Computed values

ZrNF (zirconium nitride fluoride) (space group R-3m, rhombohedral) by r²SCAN => net spin moment 0.00 μ_B/atom
rubidium ruthenium selenide RbRuSe2 (space group C2/c, monoclinic) by r²SCAN => net spin moment 0.00 μ_B/atom
SrCuBi intermetallic (space group P6_3/mmc, hexagonal) by GGA-PBE => net spin moment 0.00 μ_B/atom
BaSO4 (barium sulfate) (space group P2_1/m, monoclinic) by GGA-PBE => net spin moment 0.00 μ_B/atom
AgBi3Te3S2 (space group C2/m, monoclinic) by GGA-PBE => net spin moment 0.00 μ_B/atom
SrGe3Br5 (space group P-3m1, trigonal) by r2SCAN+rVV10 => net spin moment 0.00 μ_B/atom
titanium tin antimonide Ti2SnSb (space group P-6m2, hexagonal) by r²SCAN => net spin moment 0.00 μ_B/atom
chromium uranium oxide Cr2UO6 (space group P-31m, trigonal) by r²SCAN => net spin moment 0.00 μ_B/atom
potassium palladium antimonide KPd2Sb2 (space group I4/mmm, tetragonal) by r²SCAN => net spin moment 0.00 μ_B/atom
PbMn(BO3)2 (space group R-3, rhombohedral) by r2SCAN+U => net spin moment 0.00 μ_B/atom
sodium zirconium antimonide NaZrSb (space group P4/nmm, tetragonal) by r²SCAN => net spin moment 0.12 μ_B/atom
Heusler Ni2TiGa (space group Fm-3m, cubic) by r²SCAN => net spin moment 0.00 μ_B/atom
Ta3NbB4S2 (space group P3m1) by r2SCAN+rVV10 => net spin moment 0.00 μ_B/atom
Ba2HgBi2 intermetallic (space group Ibam, orthorhombic) by r2SCAN+rVV10 => net spin moment 0.00 μ_B/atom
tetragonal CsAuBr3 perovskite (space group I4/mmm, tetragonal) by r²SCAN => net spin moment 0.00 μ_B/atom
K2CoI4 (space group P21/m) by r2SCAN+rVV10 => net spin moment 0.00 μ_B/atom
CdP2 (cadmium diphosphide) (space group I4_122, tetragonal) by r2SCAN+rVV10 => net spin moment 0.00 μ_B/atom
Ge2SeS3 (space group C2, monoclinic) by r²SCAN => net spin moment 0.00 μ_B/atom
Cs2AlF5 (cesium pentafluoroaluminate) (space group P4/mmm, tetragonal) by GGA-PBEsol => net spin moment 0.00 μ_B/atom
KTl intermetallic (space group P-6, hexagonal) by r²SCAN (remark: the magnetic order is undecided) => net spin moment 0.07 μ_B/atom
Tb2CuAuZn2 (space group Pmc21) by GGA-PBE (remark: 4f moments left out) => net spin moment 0.00 μ_B/atom
KLi2PS4 (space group I-42m, tetragonal) by r2SCAN+rVV10 => net spin moment 0.00 μ_B/atom
La2ZnNiO5 (space group Ima2) by r2SCAN+U => net spin moment 0.00 μ_B/atom
NaGdSiS4 (space group Pnma, orthorhombic) by r²SCAN (remark: the magnetic order is undecided) => net spin moment 1.00 μ_B/atom